DFT results

Formula & System & Theory & Remark & Work function φ [eV] \\
\hline
HfMoSe2Te2 & isolated sheet & GGA-PBEsol & doubtful & 4.6 \\
VTe$_2$ & sheet, +2% in-plane biaxial strain & GGA-PBEsol & - & 4.7 \\
MoReS$_4$ & sheet & r2SCAN+SOC & - & 4.5 \\
TaS$_2$ & sheet, +3% in-plane biaxial strain & r²SCAN & - & 5.2 \\
WMoReS$_6$ & sheet, +2.4% in-plane uniaxial strain perpendicular to the shortest lattice vector & MS2 & - & 4.5 \\
Mo$_3$SnTe$_8$ & sheet, -1.2% in-plane biaxial strain & LDA & doubtful & 4.7 \\
CuSnO2 & sheet & GGA-PBEsol & - & 5.0 \\
TaWSe$_4$ & sheet & r²SCAN & - & 5.4 \\
Ge$_2$P$_2$Te & sheet & PW91 & - & 5.0 \\
WMoO$_6$ & sheet, -3% in-plane biaxial strain & GGA-PBE & doubtful & 7.9 \\
Cd2TeSe & sheet & GGA-PBE & - & 4.7 \\
WS$_2$ & sheet & rev-vdW-DF2 & doubtful & 5.8 \\
HfMo2Se5Te & sheet & rev-vdW-DF2 & - & 5.1 \\
NdLaCl$_4$ & sheet & GGA-PBEsol & - & 3.9 \\
HfTaSe4 & sheet & GGA-PBE & - & 4.8 \\
NbO2 & sheet, +0.8% uniaxial strain along a shortest lattice vector & GGA-PBE & doubtful: the cells may differ in a second way, such as a distortion that only some of them made, so their differences needn't come from the stated change & 7.0 \\
NbMoTe$_4$ & sheet & LDA & - & 5.2 \\
VSnS$_4$ & sheet, -1% in-plane uniaxial strain perpendicular to the shortest lattice vector & GGA-PBEsol & - & 5.9 \\
MoHfS4 & sheet & r²SCAN & - & 6.3 \\
CuCdAsBr & sheet & r2SCAN+D3(BJ) & doubtful & 5.3 \\
Mo2ReS3Se3 & two-dimensional crystal, -0.75% biaxial strain in its plane & r²SCAN & doubtful & 4.1 \\
WReS$_4$ & sheet & GGA-PBEsol & - & 4.3 \\
Ti$_2$Te$_3$S & sheet, -1.5% in-plane biaxial strain & WC & doubtful & 5.0 \\
TaSe$_2$ & sheet, constrained to the MoSe$_2$ lattice & GGA-PBE & - & 5.2 \\